First-principles data

Compound & Symmetry & Case & Method & Remark & Result \\
\hline
monoclinic Ir1 Si2 Y2(0 1 0) & C2/m & 6.3 Å thick film & r2SCAN meta-GGA & - & surface energy 1.8 J/m2 \\
tetragonal Ba1 P2 Pt2 & I4/mmm & neutral phosphorus-on-platinum antisite defect ($\mathrm{P_{Pt}}$), periodic cell with 25 atoms & r2SCAN meta-GGA & - & mean outward shift of the defect site's first shell of neighbours 0.014 Å; largest shift of a host atom 0.085 Å \\
monoclinic As8 Mo2 Nb1 Ta1 & Pm & - & DFT-LDA & doubtful: it includes the strain energy of another functional's geometry & energy of mixing from NbMoAs4 and TaMoAs4 in the P2/m structure 0.104 meV/atom \\
tetragonal Mn5 Nb4 V1 & P4/mmm & - & AM05 & doubtful: it includes the strain energy of another functional's geometry & formation energy -0.1 eV/atom \\
CuKO & No. 139 & substitutional Rb on the K site, 1 of 12 replaced & HSE06 hybrid DFT & - & calculated widest gap near the Fermi level 2.921 eV; calculated gap between filled and empty levels 2.921 eV \\
tetragonal Pd4 Pt5 & I4/mmm & - & r2SCAN meta-GGA & - & volume 15 Å³/atom \\
rhombohedral O6 Rh1 Sm1 Sr3 & R$\bar{3}$c & - & r2SCAN meta-GGA & doubtful: the cell isn't fully relaxed & largest spin moment on one atom 4.952 μB \\
monoclinic Cs1 F1 H1 & C2/m & neutral hydrogen vacancy ($\mathrm{V_{H}}$), periodic cell with 24 atoms & HSE06 hybrid DFT & doubtful: a hybrid seldom loses a moment, so this one has probably kept a false state from its start & calculated widest gap near the Fermi level 6.471 eV; calculated gap between filled and empty levels 0.000 eV; net spin moment of the cell 0.000 μB; largest spin moment on one atom 0.000 μB \\
monoclinic Hf3 S2 Se3 Te1 & Cm & ultrathin sheet, layer number N = 1 & r2SCAN+SOC & doubtful: it includes the strain energy of another functional's geometry & formation energy -1.5 eV/atom \\
hexagonal vanadium monoselenide (VSe) & P6$_{3}$/mmc & rhodium substitutional on vanadium ($\mathrm{Rh_{V}}$), site fraction 1/18 & DFT (PBEsol) & not the ground state & density of states within about 0.4 eV of the Fermi level 0.993 states/eV per atom; spin polarisation near the Fermi level 45.75 %; net spin moment of the cell 33.16 μB; largest spin moment on one atom 1.895 μB \\
orthorhombic Au2 La2 Ni3 Pd2 & Fmm2 & - & HSE12s & - & density of states within about 0.4 eV of the Fermi level 0.317 states/eV per atom \\
RuCoGaGe & F-43m & (110) surface, 10.4 Å film & r2SCAN+rVV10 & - & surface energy 1.5 J/m2 \\